With r2SCAN+rVV10, we obtain for the reaction Si-N + HBr → Si-Br + H-N of one molecule with one Si-N bond in hydrogenated amorphous silicon carbonitride (SiCN:H) with 39% H (modelled as Si36N22C28H54) (at one 1.77 Å bond picked as typical, with the attacked Si bonded to 1 N and 3 C, and the leaving N to 3 Si at angles of 113° and 119° to the bond) (remark: this method missed its lab check on reaction energies; the glass is a bond-switching model) a Gibbs free energy of reaction at 25 °C with each gas at 1 bar of 1.36 eV, a Gibbs free energy of reaction at 400 °C with each gas at 1 bar of 1.93 eV and a Gibbs free energy of reaction at 900 °C with each gas at 1 bar of 2.66 eV. Calculations on the reaction Si-O + HF → Si-F + H-O of one molecule with one Si-O bond in glassy phosphosilicate network of composition Si₃₂P₄O₇₄ with 0.125 P atoms per Si (local geometry of one site selected for a low transition state: Si–O 1.63 Å, Si–O–Si 127°, 4 O nearest neighbours at the attacked Si, 2 Si at the leaving O) with r2SCAN+rVV10 (remark: this method missed its lab check on reaction energies; the glass is a bond-switching model) yield a Gibbs free energy of reaction at 25 °C with each gas at 1 bar of -0.01 eV, a Gibbs free energy of reaction at 400 °C with each gas at 1 bar of 0.54 eV and a Gibbs free energy of reaction at 900 °C with each gas at 1 bar of 1.24 eV. Calculations on the reaction Si-CH3 + HF → Si-F + CH4 of one molecule with one Si-CH3 bond in Si₄₀C₄₄H₆₀ model of a-SiC:H at 42 at% H (for cleavage of one typical 1.88 Å bond between the attacked Si center with 1 H and 3 C ligands and a leaving C connected to 3 H and 1 Si at 109, 111 and 115 degrees to that bond) with r2SCAN+rVV10 (remark: this method missed its lab check on reaction energies; the glass is a bond-switching model) yield a reaction free energy (25 °C, 1 bar of each gas, by-product in the gas phase) of -1.71 eV, a reaction free energy (400 °C, 1 bar of each gas, by-product in the gas phase) of -1.69 eV and a reaction free energy (900 °C, 1 bar of each gas, by-product in the gas phase) of -1.63 eV. Calculations on the reaction Si-O + HF → Si-F + H-O of one molecule with one Si-O bond in methylated silica glass (SiCOH) with three Si atoms for every two methyl groups (simulation cell Si₂₇C₁₈O₄₅H₅₄) (one typical bond, r = 1.63 Å, θ(Si–O–Si) = 145°, nearest neighbors of attacked Si: 3 O and 1 C, of leaving O: 2 Si) with r2SCAN+rVV10 (remark: this method missed its lab check on reaction energies; the glass is a bond-switching model) yield a Gibbs free energy of reaction at 25 °C with each gas at 1 bar of 0.14 eV, a Gibbs free energy of reaction at 400 °C with each gas at 1 bar of 0.69 eV and a Gibbs free energy of reaction at 900 °C with each gas at 1 bar of 1.38 eV. Calculations on the reaction Si-N + H2 → Si-H + H-N of one molecule with one Si-N bond in amorphous-phase Si₂N₂O (for one 1.77 Å Si–N bond chosen for its low-energy transition state, attacked Si coordinated by 4 N, leaving N by 3 Si, Si–N–Si angles 120° and 132° to that bond) with r2SCAN+rVV10 (remark: this method missed its lab check on reaction energies; a learned potential made the glass) yield a Gibbs free energy of reaction at 25 °C with each gas at 1 bar of 0.99 eV, a Gibbs free energy of reaction at 400 °C with each gas at 1 bar of 1.49 eV and a Gibbs free energy of reaction at 900 °C with each gas at 1 bar of 2.18 eV. Calculations on the reaction Si-N + NH3 → Si-NH2 + H-N of one molecule with one Si-N bond in amorphous-phase Hf₂Si₂O₅N₂ (one representative bond, length 1.72 Å, reacting Si center with 2 O and 2 N neighbors, departing N with 3 Si at 109° and 128° relative to the bond) with r2SCAN+rVV10 (remark: this method missed its lab check on reaction energies; a learned potential made the glass; other bonds change too; the search is unsure in glasses with a metal; the attacked bond doesn't fully break) yield a Gibbs free energy of reaction at 25 °C with each gas at 1 bar of 2.01 eV, a Gibbs free energy of reaction at 400 °C with each gas at 1 bar of 2.68 eV and a Gibbs free energy of reaction at 900 °C with each gas at 1 bar of 3.53 eV. With r2SCAN+rVV10, we obtain for the reaction Si-N + HCl → Si-Cl + H-N of one molecule with one Si-N bond in amorphous-phase Si₃N₄ (one bond chosen as representative, 1.65 Å long, coordination 4 N at the attacked Si and 2 Si at the leaving N, angle at that N 129°) (remark: this method missed its lab check on reaction energies; a learned potential made the glass; other bonds change too; the molecule splits at another bond first; the attacked bond doesn't fully break) a Gibbs free energy of reaction at 25 °C with each gas at 1 bar of 2.31 eV, a Gibbs free energy of reaction at 400 °C with each gas at 1 bar of 2.94 eV and a Gibbs free energy of reaction at 900 °C with each gas at 1 bar of 3.76 eV. With r2SCAN+rVV10, we obtain for the reaction Si-O + HF → Si-F + H-O of one molecule with one Si-O bond in organosilicate glass (SiCOH) with 25% of the bridging O atoms replaced by CH₂ (Si₃₂C₁₆O₄₈H₃₂ supercell) (one site picked for a low-lying TS, d(Si–O) = 1.62 Å, ∠Si–O–Si = 127°, attacked Si bound to 3 O + 1 C, leaving O to 2 Si) (remark: this method missed its lab check on reaction energies; the glass is a bond-switching model; the attacked bond doesn't fully break) a Gibbs free energy of reaction at 25 °C with each gas at 1 bar of 0.59 eV, a Gibbs free energy of reaction at 400 °C with each gas at 1 bar of 1.18 eV and a Gibbs free energy of reaction at 900 °C with each gas at 1 bar of 1.94 eV. With r2SCAN+rVV10, we obtain for the reaction Si-OH + NH3 → Si-NH2 + H2O of one molecule with one Si-OH bond in OH-containing amorphous SiO₂ (OH/Si molar ratio 1/6, cell composition Si₃₆O₇₅H₆) (one representative site: d(Si–O) = 1.61 Å, ∠Si–O–H = 125°, attacked Si neighbors 4 O, leaving O neighbors 1 H + 1 Si) (remark: this method missed its lab check on reaction energies; the glass is a bond-switching model) a reaction free energy (25 °C, 1 bar of each gas, by-product in the gas phase) of 0.49 eV, a reaction free energy (400 °C, 1 bar of each gas, by-product in the gas phase) of 0.46 eV and a reaction free energy (900 °C, 1 bar of each gas, by-product in the gas phase) of 0.41 eV. Calculations on the reaction Si-H + H2O → Si-OH + H2 of one molecule with one Si-H bond in amorphous SiN:H containing 20 at.% hydrogen (modeled as Si₄₄N₆₂H₂₆) (one representative 1.47 Å bond, attacked Si coordinated by 1 H and 3 N, leaving H by 1 Si) with r2SCAN+rVV10 (remark: this method missed its lab check on reaction energies; the glass is a bond-switching model) yield a reaction free energy (25 °C, 1 bar of each gas, by-product in the gas phase) of -1.14 eV, a reaction free energy (400 °C, 1 bar of each gas, by-product in the gas phase) of -1.02 eV and a reaction free energy (900 °C, 1 bar of each gas, by-product in the gas phase) of -0.90 eV. Calculations on the reaction Mg-O + H2O → Mg-OH + H-O of one molecule with one Mg-O bond in amorphous-phase CaMgSi₂O₆ (at one 2.1 Å bond picked for a low transition state, with the attacked Mg bonded to 4 O, and the leaving O to 1 Si, 1 Mg and 2 Ca at angles of 92°, 97° and 110° to the bond) with r2SCAN+rVV10 (remark: this method missed its lab check on reaction energies; a learned potential made the glass; other bonds change too; the search is unsure in glasses with a metal; the molecule falls apart with next to no barrier; includes a lasting rearrangement of the glass) yield a Gibbs free energy of reaction at 25 °C with each gas at 1 bar of -0.07 eV, a Gibbs free energy of reaction at 400 °C with each gas at 1 bar of 0.58 eV and a Gibbs free energy of reaction at 900 °C with each gas at 1 bar of 1.41 eV. With r2SCAN+rVV10, we obtain for the reaction Si-CH3 + H2O → Si-OH + CH4 of one molecule with one Si-CH3 bond in organosilicate glass (SiCOH) with one methyl group to three Si (modelled as Si30C10O55H30) (at one 1.83 Å bond picked as typical, with the attacked Si bonded to O at 1.61, O at 1.62, O at 1.64 and C at 1.83 Å, and the leaving C to 3 H and 1 Si at angles of 110°, 111° and 112° to the bond) (remark: this method missed its lab check on reaction energies; the glass is a bond-switching model) a reaction free energy (25 °C, 1 bar of each gas, by-product in the gas phase) of -1.10 eV, a reaction free energy (400 °C, 1 bar of each gas, by-product in the gas phase) of -1.03 eV and a reaction free energy (900 °C, 1 bar of each gas, by-product in the gas phase) of -0.94 eV. Calculations on the reaction P-O + H2O → P-OH + H-O of one molecule with one P-O bond in borophosphosilicate glass with three B and two P to 14 Si (modelled as Si28B6P4O75) (at one 1.58 Å bond picked for a low product, with the attacked P bonded to 4 O, and the leaving O to 1 P and 1 Si at an angle of 122° to the bond) with r2SCAN+rVV10 (remark: this method missed its lab check on reaction energies; the glass is a bond-switching model; other bonds change too) yield a Gibbs free energy of reaction at 25 °C with each gas at 1 bar of -0.20 eV, a Gibbs free energy of reaction at 400 °C with each gas at 1 bar of 0.42 eV and a Gibbs free energy of reaction at 900 °C with each gas at 1 bar of 1.20 eV. Calculations on the reaction Si-Si + HF → Si-F + H-Si of one molecule with one Si-Si bond in Si-rich a-SiN:H with 13 at.% H (Si₅₂N₅₆H₁₆ model) (one representative bond, r = 2.41 Å, attacked atom Si (neighbors H ×1, N ×2, Si ×1), leaving atom Si (neighbors N ×3, Si ×1, angles to the bond 107°/110°/111°)) with r2SCAN+rVV10 (remark: this method missed its lab check on reaction energies; the glass is a bond-switching model) yield a Gibbs free energy of reaction at 25 °C with each gas at 1 bar of -0.52 eV, a Gibbs free energy of reaction at 400 °C with each gas at 1 bar of 0.08 eV and a Gibbs free energy of reaction at 900 °C with each gas at 1 bar of 0.85 eV. Calculations on the reaction Al-O + HF → Al-F + H-O of one molecule with one Al-O bond in amorphous-phase HfAl₂O₅ (one scissile bond of 1.88 Å chosen for a low-energy product, 6 O around the attacked Al, 3 Al around the leaving O at 89° and 120° to the scissile bond) with r2SCAN+rVV10 (remark: this method missed its lab check on reaction energies; a learned potential made the glass; other bonds change too; the search is unsure in glasses with a metal; the molecule falls apart with no barrier; includes a lasting rearrangement of the glass) yield a Gibbs free energy of reaction at 25 °C with each gas at 1 bar of -1.16 eV, a Gibbs free energy of reaction at 400 °C with each gas at 1 bar of -0.57 eV and a Gibbs free energy of reaction at 900 °C with each gas at 1 bar of 0.19 eV. Calculations on the reaction Si-O + H2O → Si-OH + H-O of one molecule with one Si-O bond in densified a-SiO₂ (one bond chosen as representative, 1.61 Å long, coordination 4 O at the attacked Si and 2 Si at the leaving O, angle at that O 143°) with r2SCAN+rVV10 (remark: this method missed its lab check on reaction energies; the glass is a bond-switching model) yield a Gibbs free energy of reaction at 25 °C with each gas at 1 bar of 1.46 eV, a Gibbs free energy of reaction at 400 °C with each gas at 1 bar of 2.06 eV and a Gibbs free energy of reaction at 900 °C with each gas at 1 bar of 2.81 eV. Calculations on the reaction In-O + HF → In-F + H-O of one molecule with one In-O bond in amorphous-phase In₂O₃ (for a single typical 2.18 Å bond, target In 6-fold coordinated by O, leaving O 4-fold by In at 102°, 104° and 128° to the bond) with r2SCAN+rVV10 (remark: this method missed its lab check on reaction energies; a learned potential made the glass; other bonds change too; the search is unsure in glasses with a metal; the molecule falls apart with no barrier) yield a Gibbs free energy of reaction at 25 °C with each gas at 1 bar of 0.44 eV, a Gibbs free energy of reaction at 400 °C with each gas at 1 bar of 1.03 eV and a Gibbs free energy of reaction at 900 °C with each gas at 1 bar of 1.79 eV. With r2SCAN+rVV10, we obtain for the reaction Al-O + H2 → Al-H + H-O of one molecule with one Al-O bond in amorphous-phase Al₂O₃ (for cleavage of one 1.83 Å bond chosen for its low transition- and final-state energies, with attack on Al bound to 5 O and the leaving O bridging 3 Al at 118° and 148° to the cleaved bond) (remark: this method missed its lab check on reaction energies; a learned potential made the glass; other bonds change too; the search is unsure in glasses with a metal; includes a lasting rearrangement of the glass) a Gibbs free energy of reaction at 25 °C with each gas at 1 bar of 0.96 eV, a Gibbs free energy of reaction at 400 °C with each gas at 1 bar of 1.47 eV and a Gibbs free energy of reaction at 900 °C with each gas at 1 bar of 2.15 eV. With r2SCAN+rVV10, we obtain for the reaction Hf-O + CH3OH → Hf-OCH3 + H-O of one molecule with one Hf-O bond in amorphous-phase HfO₂ (one site picked for a low TS, d(Hf–O) = 2.4 Å, CN(attacked Hf) = 6 O, CN(leaving O) = 4 Hf, ∠Hf–O–Hf = 88°, 122°, 132° to the bond) (remark: this method missed its lab check on reaction energies; a learned potential made the glass; other bonds change too; the search is unsure in glasses with a metal; the attacked bond doesn't fully break) a Gibbs free energy of reaction at 25 °C with each gas at 1 bar of 1.20 eV, a Gibbs free energy of reaction at 400 °C with each gas at 1 bar of 1.99 eV and a Gibbs free energy of reaction at 900 °C with each gas at 1 bar of 3.00 eV. Calculations on the reaction Ta-N + HF → Ta-F + H-N of one molecule with one Ta-N bond in amorphous-phase Ta₃N₅ (one scissile bond of 1.91 Å chosen for a low-energy product, 4 N around the attacked Ta, 3 Ta around the leaving N at 109° and 133° to the scissile bond) with r2SCAN+rVV10 (remark: this method missed its lab check on reaction energies; a learned potential made the glass; other bonds change too; the search is unsure in glasses with a metal; the molecule splits at another bond first; the attacked bond doesn't fully break) yield a Gibbs free energy of reaction at 25 °C with each gas at 1 bar of -1.46 eV, a Gibbs free energy of reaction at 400 °C with each gas at 1 bar of -0.87 eV and a Gibbs free energy of reaction at 900 °C with each gas at 1 bar of -0.10 eV. With r2SCAN+rVV10, we obtain for the reaction Si-C + HF → Si-F + H-C of one molecule with one Si-C bond in amorphous SiBCN (hydrogen content 8 at.%, cell composition Si₂₈B₂₄N₅₄C₈H₁₀) (one typical bond, r = 1.96 Å, θ(Si–C–X) = 80°/108°/134°, nearest neighbors of attacked Si: 3 N and 1 C, of leaving C: 1 B and 3 Si) (remark: this method missed its lab check on reaction energies; the glass is a bond-switching model; other bonds change too; this glass's gap and easiest reactions may be those of defects; the molecule splits at another bond first) a Gibbs free energy of reaction at 25 °C with each gas at 1 bar of -0.04 eV, a Gibbs free energy of reaction at 400 °C with each gas at 1 bar of 0.59 eV and a Gibbs free energy of reaction at 900 °C with each gas at 1 bar of 1.42 eV. With r2SCAN+rVV10, we obtain for the reaction Si-O + H2O → Si-OH + H-O of one molecule with one Si-O bond in amorphous-phase Na₂Si₂O₅ (one representative site: d(Si–O) = 1.63 Å, attacked Si neighbors 4 O, leaving O neighbors 2 Si + 1 Na, ∠Si–O–X = 117°, 122° from this bond) (remark: this method missed its lab check on reaction energies; a learned potential made the glass; other bonds change too; the search is unsure in glasses with a metal) a Gibbs free energy of reaction at 25 °C with each gas at 1 bar of 0.44 eV, a Gibbs free energy of reaction at 400 °C with each gas at 1 bar of 1.06 eV and a Gibbs free energy of reaction at 900 °C with each gas at 1 bar of 1.85 eV. With r2SCAN+rVV10, we obtain for the reaction Ga-O + H2O → Ga-OH + H-O of one molecule with one Ga-O bond in amorphous Ga2O3 (at one 1.84 Å bond picked as typical, with the attacked Ga bonded to 5 O, and the leaving O to 3 Ga at angles of 99° and 129° to the bond) (remark: this method missed its lab check on reaction energies; a learned potential made the glass; other bonds change too; the search is unsure in glasses with a metal; the attacked bond doesn't fully break) a Gibbs free energy of reaction at 25 °C with each gas at 1 bar of 0.14 eV, a Gibbs free energy of reaction at 400 °C with each gas at 1 bar of 0.77 eV and a Gibbs free energy of reaction at 900 °C with each gas at 1 bar of 1.58 eV. Calculations on the reaction B-N + HF → B-F + H-N of one molecule with one B-N bond in amorphous sp²-bonded BN (at one 1.46 Å bond picked for a low transition state, with the attacked B bonded to 3 N, and the leaving N to 3 B at angles of 95° and 139° to the bond) with r2SCAN+rVV10 (remark: this method missed its lab check on reaction energies; the glass is a bond-switching model; other bonds change too) yield a Gibbs free energy of reaction at 25 °C with each gas at 1 bar of -1.74 eV, a Gibbs free energy of reaction at 400 °C with each gas at 1 bar of -1.13 eV and a Gibbs free energy of reaction at 900 °C with each gas at 1 bar of -0.32 eV.